{"formula": "HfTaMn2", "sg": "I4_1/amd", "xc": "r²SCAN", "remark": "doubtful: it includes the strain energy of another functional's geometry", "energy per atom referenced to the P4/mmm atomic arrangement [meV atom⁻¹]": 5.395}
{"formula": "HfPt6Ag", "sg": "Cmmm", "case": "Cmmm order", "xc": "mBEEF", "remark": "doubtful: it includes the strain energy of another functional's geometry", "energy per atom referenced to the P4/mmm atomic arrangement [meV atom⁻¹]": 29.79}
{"formula": "Sc2AsSb", "sg": "Fd-3m", "xc": "AM05", "remark": "doubtful: it includes the strain energy of another functional's geometry", "energy per atom referenced to the P4/mmm atomic arrangement [meV atom⁻¹]": -50.92}
{"formula": "CaSnS2", "sg": "Fd-3m", "xc": "r2SCANh", "remark": "doubtful: it includes the strain energy of another functional's geometry", "energy per atom referenced to the P4/mmm atomic arrangement [meV atom⁻¹]": 42.14}
{"formula": "PtPd2Cu9", "sg": "I4/mmm", "case": "ordered I4/mmm structure with 56% unlike-atom pairs", "xc": "MACE-MPA-0 (machine-learned potential)", "energy per atom referenced to the P4/mmm atomic arrangement [meV atom⁻¹]": -1.810}
{"formula": "Fe3AlSiGe", "sg": "P4/nmm", "xc": "MS2", "remark": "doubtful: it includes the strain energy of another functional's geometry", "energy per atom referenced to the P4/mmm atomic arrangement [meV atom⁻¹]": -1.350}
{"formula": "HfZrNb2Ga2", "sg": "P4/nmm", "xc": "DFT-LDA", "remark": "doubtful: it includes the strain energy of another functional's geometry", "energy per atom referenced to the P4/mmm atomic arrangement [meV atom⁻¹]": 0.114}